Formula & Symmetry & Method & Theoretical energy band gap [eV] \\
\hline
Cu$_{4}$Ge$_{2}$PdRh$_{4}$Zn$_{7}$ & P4/mmm, no. 123 & DFT (r2SCAN) & 0.0 \\
AsCdGaS$_{2}$Zn & P3m1, no. 156 & hybrid DFT (HSE06) & 1.6 \\
NaHf2Ta4Bi2 & Pmmm & DFT (r2SCAN) & 0.0 \\
AlO$_{6}$VY$_{2}$ & P2$_{1}$/c, no. 14 & DFT (r2SCAN) & 0.7 \\
Bi$_{4}$K$_{5}$RhS$_{8}$Se$_{2}$ & R$\bar{3}$m, no. 166 & r²SCAN+rVV10 & 1.2 \\
CsIn$_{2}$Te$_{4}$ & C2/m, no. 12 & hybrid DFT (HSE06) & 0.5 \\
ZnIn4Al2SiP8 & P2 & hybrid DFT (HSE06) & 2.0 \\
AlBiO$_{6}$RhY & P$\bar{1}$, no. 2 & DD-r²SCANH with spin-orbit coupling & 3.3 \\
NaWS3 & P-1 & hybrid DFT (HSE06) & 2.3 \\
AgK$_{3}$O$_{6}$Sn$_{2}$ & P2$_{1}$, no. 4 & DFT (r2SCAN) & 1.6 \\
Ba$_{4}$F$_{23}$Nb$_{3}$ & Cc, no. 9 & hybrid DFT (HSE06) & 6.3 \\
F$_{4}$S$_{3}$Zn$_{5}$ & C222$_{1}$, no. 20 & r²SCAN+rVV10 & 2.3 \\